Simulation summary

## Ir5Pd [No. 123]
r²SCAN+rVV10 results
volume per atom: 14.2 Å^3/atom